Simulation summary

the gas-phase reaction MgClI → MgCl + I was studied in CCSD(T)//PBE0-D3(BJ) (remark: not checked against measurements), where its bond dissociation enthalpy at 298 K equals 325.5 kJ/mol.
Within ωB97M(2)//PBE0-D3(BJ), the gas-phase reaction Ru(CO)4(SMe2) → Ru(CO)4 + Me2S (remark: this method missed its lab check) is found to have a bond dissociation enthalpy at 298 K of 118.5 kJ/mol.
the gas-phase reaction Cu(acnac) → Cu + acnac (acnac: 4-methylamino-3-penten-2-onato) was studied in ωB97M(2)//PBE0-D3(BJ) (remark: not checked against measurements), where its bond dissociation enthalpy at 298 K equals 362.6 kJ/mol.
Within PBE0-D3(BJ), the gas-phase reaction AlH3(PH3) → AlH3 + PH3 (remark: this method missed its lab check) is found to have a bond dissociation enthalpy at 298 K of 68.1 kJ/mol and a reaction entropy at 298 K and 1 bar of 122 J/(mol K).
the gas-phase reaction SeH2 → SeH + H was studied in r2SCAN-D4//PBE0-D3(BJ), where its bond dissociation enthalpy at 298 K equals 323.8 kJ/mol.
the gas-phase reaction AlCl2(dmp) → AlCl2 + dmp (dmp: 3-dimethylaminopropyl) was studied in CCSD(T)//PBE0-D3(BJ) (remark: not checked against measurements), where its bond dissociation enthalpy at 298 K equals 470.8 kJ/mol.
Within PBE0-D3(BJ), the gas-phase reaction LaCp2(OEt) → LaCp2 + OEt (remark: not checked against measurements) is found to have a bond dissociation enthalpy at 298 K of 445.0 kJ/mol and a reaction entropy at 298 K and 1 bar of 151 J/(mol K).
Within CCSD(T)//PBE0-D3(BJ), the gas-phase reaction CuCl(OH2) → CuCl + H2O is found to have a bond dissociation enthalpy at 298 K of 126.5 kJ/mol.
Within PBE0-D3(BJ), the gas-phase reaction Se(CF3)Cl → SeCl + CF3 is found to have a bond dissociation enthalpy at 298 K of 234.9 kJ/mol and a reaction entropy at 298 K and 1 bar of 161 J/(mol K).
the gas-phase reaction SiH2(NMe2)2 → SiH2(NMe2) + NMe2 was studied in ωB97M(2)//PBE0-D3(BJ) (remark: not checked against measurements), where its bond dissociation enthalpy at 298 K equals 394.8 kJ/mol.
the gas-phase reaction Hf(SiH3)(NMe2)3 → Hf(SiH3)(NMe2)2 + NMe2 was studied in r2SCAN-D4//PBE0-D3(BJ) (remark: not checked against measurements), where its bond dissociation enthalpy at 298 K equals 395.2 kJ/mol.
Within CCSD(T)//PBE0-D3(BJ), the gas-phase reaction TiCl(OMe)3 → Ti(OMe)3 + Cl is found to have a bond dissociation enthalpy at 298 K of 416.9 kJ/mol.
Within CCSD(T)//PBE0-D3(BJ), the gas-phase reaction InMe2(acac) → InMe(acac) + Me (acac: acetylacetonato) (remark: not checked against measurements) is found to have a bond dissociation enthalpy at 298 K of 276.5 kJ/mol.
Within ωB97M-V//PBE0-D3(BJ), the gas-phase reaction GaF(OH)2 → Ga(OH)2 + F (remark: not checked against measurements) is found to have a bond dissociation enthalpy at 298 K of 515.9 kJ/mol, a Gibbs energy of reaction at 298 K and 1 bar of 475 kJ/mol, a Gibbs energy of reaction at 500 K and 1 bar of 447 kJ/mol and a Gibbs energy of reaction at 700 K and 1 bar of 419 kJ/mol.
the gas-phase reaction Li(tfac) → Li + tfac (tfac: trifluoroacetylacetonato) was studied in CCSD(T)//PBE0-D3(BJ) (remark: not checked against measurements), where its bond dissociation enthalpy at 298 K equals 501.4 kJ/mol.
the gas-phase reaction NF2Cl → NF2 + Cl was studied in r2SCAN-D4//PBE0-D3(BJ) (remark: not checked against measurements), where its bond dissociation enthalpy at 298 K equals 144.3 kJ/mol.
Within ωB97M(2)//PBE0-D3(BJ), the gas-phase reaction Ti(tBu)(NMe2)3 → Ti(NMe2)3 + tBu is found to have a bond dissociation enthalpy at 298 K of 237.0 kJ/mol.
Within ωB97M(2)//PBE0-D3(BJ), the gas-phase reaction Mg(acac)2(NMe3) → Mg(acac)2 + NMe3 (acac: acetylacetonato) (remark: not checked against measurements) is found to have a bond dissociation enthalpy at 298 K of 68.5 kJ/mol.
the gas-phase reaction MgCp(OtBu) → MgCp + OtBu was studied in CCSD(T)//PBE0-D3(BJ) (remark: not checked against measurements), where its bond dissociation enthalpy at 298 K equals 412.9 kJ/mol.
Within CCSD(T)//PBE0-D3(BJ), the gas-phase reaction GaMe2(Me-amd) → GaMe(Me-amd) + Me (Me-amd: N,N'-dimethylacetamidinato) (remark: not checked against measurements) is found to have a bond dissociation enthalpy at 298 K of 327.0 kJ/mol.
the gas-phase reaction Hf(NEt2)4 → Hf(NEt2)3 + NEt2 was studied in PBE0-D3(BJ) (remark: not checked against measurements), where its bond dissociation enthalpy at 298 K equals 375.1 kJ/mol and its reaction entropy at 298 K and 1 bar equals 212 J/(mol K).
the gas-phase reaction SiCl2(NCMe) → SiCl2 + MeCN (NCMe: acetonitrile) was studied in ωB97M(2)//PBE0-D3(BJ) (remark: not checked against measurements), where its bond dissociation enthalpy at 298 K equals 37.6 kJ/mol.
the gas-phase reaction GaCl2Br → GaCl2 + Br was studied in CCSD(T)//PBE0-D3(BJ) (remark: not checked against measurements), where its bond dissociation enthalpy at 298 K equals 350.2 kJ/mol.
the gas-phase reaction Ir(EtCp)(cod) → Ir(cod) + EtCp (cod: 1,5-cyclooctadiene) was studied in PBE0-D3(BJ) (remark: not checked against measurements), where its bond dissociation enthalpy at 298 K equals 465.8 kJ/mol and its reaction entropy at 298 K and 1 bar equals 222 J/(mol K).
the gas-phase reaction SnMe3Br → SnMe2Br + Me was studied in r2SCAN-D4//PBE0-D3(BJ), where its bond dissociation enthalpy at 298 K equals 259.3 kJ/mol.
Within ωB97M(2)//PBE0-D3(BJ), the gas-phase reaction ZnEt2(AsH3) → ZnEt2 + AsH3 (remark: not checked against measurements; a ligand is only loosely held) is found to have a bond dissociation enthalpy at 298 K of 9.8 kJ/mol.
the gas-phase reaction WO(OMe)4 → WO(OMe)3 + OMe was studied in PBE0-D3(BJ) (remark: not checked against measurements), where its bond dissociation enthalpy at 298 K equals 350.9 kJ/mol and its reaction entropy at 298 K and 1 bar equals 191 J/(mol K).
the gas-phase reaction Fe(tfac)3 → Fe(tfac)2 + tfac (tfac: trifluoroacetylacetonato) was studied in PBE0-D3(BJ) (remark: not checked against measurements; a ground state's spin is unsure), where its bond dissociation enthalpy at 298 K equals 207.9 kJ/mol and its reaction entropy at 298 K and 1 bar equals 207 J/(mol K).
Within r2SCAN-D4//PBE0-D3(BJ), the gas-phase reaction Rh(Me-amd)(CO)2 → Rh(CO)2 + Me-amd (Me-amd: N,N'-dimethylacetamidinato) (remark: not checked against measurements) is found to have a bond dissociation enthalpy at 298 K of 368.1 kJ/mol.
the gas-phase reaction SnF → Sn + F was studied in ωB97M-V//PBE0-D3(BJ) (remark: spin-orbit coupling is treated only roughly), where its bond dissociation enthalpy at 298 K equals 465.8 kJ/mol, its Gibbs energy of reaction at 298 K and 1 bar equals 440 kJ/mol, its Gibbs energy of reaction at 500 K and 1 bar equals 422 kJ/mol and its Gibbs energy of reaction at 700 K and 1 bar equals 404 kJ/mol.
the gas-phase reaction BiMe2(iBu) → BiMe2 + iBu was studied in r2SCAN-D4//PBE0-D3(BJ) (remark: not checked against measurements), where its bond dissociation enthalpy at 298 K equals 183.6 kJ/mol.
Within CCSD(T)//PBE0-D3(BJ), the gas-phase reaction SnMe3Cl → SnMe3 + Cl is found to have a bond dissociation enthalpy at 298 K of 411.5 kJ/mol.